DFT results

formula & system & functional & remark & final-state (screening) part of the Si 2p shift (relative to the mean line inside the amorphous SiO2 without the defect) [eV] \\
\hline
amorphous Hf0.5Zr0.5O2 on amorphous SiO2 & Si atom (bonded to 1 H at 1.43 Å and 3 O at 1.60 to 1.64 Å; bonded to the added H; 3.0 Å into the amorphous SiO2 from the interface) at interstitial H (charge -1; 2.5 Å into the amorphous SiO2 from the interface) in a stack & PBEsol ΔSCF on HSE06 geometries & atoms' shifts narrowly missed their lab check; one small model of the interface; the frozen core made Si's shifts 12% too large in test molecules & -0.17 \\